Calculated properties

Crystal, Symmetry, Case, Method, Remark, Electron affinity (EA) [eV]
ZnSe, -, "(10-10) film, about 10 Å thick, with S for the outermost Se", DFT (PBEsol), -, 4.02
Ga2InAsSb2 (11-20), P3m1, 4.4 Å film, BLYP, -, 3.39
AlScN2 (11-20), P3m1, 10.0 Å film, r2SCAN+rVV10, -, 1.90
In2Sb6Se6TeS5, -, 2D sheet, DFT (PBEsol), doubtful, 4.54
MoWTe4, Pmma, "2D sheet, 3 layers", revTPSS, -, 3.88
3R-MoSSe, -, "2D sheet, 1 layer", DFT-LDA, doubtful, 4.51
SnTiSe4, P21/m, "2D sheet, 1 layer", r2SCAN+rVV10, -, 5.40
HfSSe, -, 2D sheet, HSEsol, -, 5.06